Simulation summary

| formula | case | method | remark | result |
|---|---|---|---|---|
| Cu(acac)2 adsorbed on Al-terminated θ-CuAl2(001) precovered with 5.5 C2H5 per nm² | 1.83 nm² cell, acac: acetylacetonate | RPBE//rev-vdW-DF2 | the same calculation in rev-vdW-DF2 missed its lab check on clean surfaces; the surface itself rearranges; it may split as it lands | adsorption energy (negative if bound) 0.50 eV |
| ZrCl4 adsorbate on a clean InP(110) substrate | non-dissociative adsorption, θ = 0.68 nm⁻² | ωB97M-V//r²SCAN+rVV10 | the same calculation in r2SCAN+rVV10 missed its lab check | adsorption energy (negative if bound) -1.60 eV |
| Br adatom on clean RuAl(110) | coverage of 1.00 nm⁻² | RPBE | the same calculation in r2SCAN+rVV10 missed its lab check | adsorption energy (negative if bound) -2.87 eV; adsorption energy (against half a free Br2 molecule) -1.75 eV |
| Ru(dmbd)(CO)3 adsorbed on Ru(10-11) | dmbd: 2,3-dimethylbutadiene | r²SCAN+rVV10//rev-vdW-DF2 | the same calculation in rev-vdW-DF2 missed its lab check; some starts fell apart, so it may be short-lived | adsorption energy (negative if bound) -5.17 eV; formation energy (against Ru(s), CH4(g), H2O(g) and H2(g)) 7.48 eV |
| C2H6 on F-terminated wurtzite ZnO(10-10), 11.9 F per nm² | non-dissociative adsorption, θ = 0.75 nm⁻² | RPBE-D3//r²SCAN+rVV10 | not checked against measurements; the surface is metastable, as it has a lower form | adsorption energy (negative if bound) -0.28 eV |
| Si2H6 adsorbed on the CO-precovered Si-terminated CoSi2(111) surface (3.6 CO/nm²) | 1.12 nm² surface supercell | r²SCAN+rVV10//rev-vdW-DF2 | the same calculation in rev-vdW-DF2 missed its lab check on clean surfaces | adsorption energy (negative if bound) -0.39 eV; change in adsorption energy from the clean surface (positive if weaker) -0.06 eV |
| NO on β-Si3N4(0001) with surface coverages of 6.0 NH2/nm² and 6.0 NH/nm² | non-dissociative adsorption, θ = 0.67 nm⁻² | HSE06-D3//r²SCAN+rVV10 | not checked against measurements | adsorption energy (negative if bound) -0.12 eV |
| acetylacetone (enol) adsorbed on aminated monoclinic HfO2(001), with 3.8 bridging NH2 and 3.8 bridging OH per nm² | non-dissociative adsorption, θ = 0.95 nm⁻² | RPA+rSE@PBEsol//r²SCAN+rVV10 | not checked against measurements; the surface is metastable, as it has a lower form; at best metastable, as a reacted form is lower in r2SCAN+rVV10 | adsorption energy (negative if bound) -0.83 eV |
| HfCl4 on a free-standing MoSe2 monolayer | non-dissociative adsorption, θ = 0.66 nm⁻² | r²SCAN+rVV10 | not checked against measurements | adsorption energy (negative if bound) -0.45 eV |
| atomic nitrogen on hydrogen-terminated silicon (111) with one hydrogen per top-layer silicon atom | coverage of 0.87 nm⁻² | RPBE-D3//r²SCAN+rVV10 | not checked against measurements; at best metastable, as a reacted form is lower in r2SCAN+rVV10; a bond of the surface opens | adsorption energy (negative if bound) -3.81 eV; adsorption energy (against half a free N2 molecule) 1.25 eV |
| Cl adatom on Rh(111) precovered with 11.9 Zn atoms per nm² | 1.01 nm² surface supercell | r²SCAN+rVV10//rev-vdW-DF2 | the same calculation in rev-vdW-DF2 missed its lab check on clean surfaces; the surface itself rearranges; the layer rearranges into a higher form than its reference, and a lower one may exist; the slab's lower magnetic state isn't used | adsorption energy (negative if bound) -3.67 eV; change in adsorption energy from the clean surface (positive if weaker) 0.14 eV |
| N/α-MoO3(010) (bare surface) | coverage of 0.77 nm⁻² | r²SCAN+rVV10 | not checked against measurements; at best metastable, as a reacted form is lower in r2SCAN+rVV10; a bond of the surface opens | adsorption energy (negative if bound) -2.14 eV; adsorption energy (against half a free N2 molecule) 2.66 eV |
| atomic Cl adsorbed on 4H-SiC(0001), with one OH on each top Si atom | coverage of 1.02 nm⁻² | rev-vdW-DF2//r²SCAN+rVV10 | not checked against measurements; a self-trapped state could be lower; the gap nearly closes, so it's sensitive to the cell and method; an idealized termination | adsorption energy (negative if bound) -0.57 eV; adsorption energy (against half a free Cl2 molecule) 0.84 eV |
| atomic O adsorbate on a free-standing single layer of WS2 | coverage of 0.72 nm⁻² | rev-vdW-DF2//r²SCAN+rVV10 | not checked against measurements | adsorption energy (negative if bound) -3.49 eV; adsorption energy (against half a free O2 molecule) -0.41 eV |
| AlI adsorbed on Al/Ni-terminated NiAl(110) precovered with 10.7 O per nm² | 0.94 nm² cell | RPBE//rev-vdW-DF2 | the same calculation in rev-vdW-DF2 missed its lab check on clean surfaces; the surface itself rearranges | adsorption energy (negative if bound) -3.42 eV; change in adsorption energy from the clean surface (positive if weaker) -1.37 eV |
| Co(acac)3/hydroxylated α-Al2O3(0001), bridging OH density 15.3 nm⁻² | non-dissociative adsorption, θ = 0.73 nm⁻² | ωB97M-V//r²SCAN+rVV10 | not checked against measurements | adsorption energy (negative if bound) -0.98 eV |
| GaMe3 adsorbed on GaN(0001), with NH2 on three in four of the top Ga atoms and NH3 on the rest | non-dissociative adsorption, θ = 0.95 nm⁻² | RPBE-D3//r²SCAN+rVV10 | not checked against measurements; the slab has an unscreened polarization field | adsorption energy (negative if bound) -0.68 eV |
| imidazole adsorbed on α-cristobalite SiO2(101) with 4.9 single silanols per nm² | coverage 0.61 per nm², intact | HSE06-D3//r²SCAN+rVV10 | the same calculation in r2SCAN+rVV10 missed its lab check | adsorption energy (negative if bound) -1.12 eV |
| Si2Cl6 adsorbate on non-crystalline InGaZnO4 with an areal density of 6.9 OH groups per nm² | non-dissociative adsorption, θ = 0.86 nm⁻² | HSE06-D3//r²SCAN+rVV10 | not checked against measurements; one small patch, and a learned potential made the glass; the surface is metastable, as it has a lower form; at best metastable, as a reacted form is lower in r2SCAN+rVV10; a bond of the surface opens | adsorption energy (negative if bound) -1.70 eV |
| atomic N adsorbed on hydroxylated β-Ga2O3(010), with 5.8 terminal OH and 5.8 bridging OH per nm² | coverage of 0.73 nm⁻² | RPBE-D3//r²SCAN+rVV10 | not checked against measurements; at best metastable, as a reacted form is lower in r2SCAN+rVV10; a bond of the surface opens | adsorption energy (negative if bound) -1.40 eV; adsorption energy (against half a free N2 molecule) 3.66 eV |
| SiClF3 adsorbate on Mo5Si3(110), Si-terminated | - | optB88-vdW//rev-vdW-DF2 | the same calculation in rev-vdW-DF2 missed its lab check | adsorption energy (negative if bound) -0.36 eV; formation energy (against HF(g), SiH4(g), HCl(g) and H2(g)) -5.18 eV |
| SiH4 on a free-standing WSe2 monolayer | non-dissociative adsorption, θ = 0.66 nm⁻² | HSE06-D3//r²SCAN+rVV10 | not checked against measurements | adsorption energy (negative if bound) -0.33 eV |
| SiH3Cl(ads) on clean W(110) | non-dissociative adsorption, θ = 0.88 nm⁻² | r²SCAN+rVV10 | this method missed its lab check; at best metastable, as a reacted form is lower in r2SCAN+rVV10 | adsorption energy (negative if bound) -3.19 eV |
| BuOH adsorbed on amorphous Si2N2O with 1.7 NH2, 3.4 OH and 3.4 NH per nm² | non-dissociative adsorption, θ = 0.85 nm⁻² | RPBE-D3//r²SCAN+rVV10 | not checked against measurements; one small patch, and a learned potential made the glass; the surface is metastable, as it has a lower form | adsorption energy (negative if bound) -1.01 eV |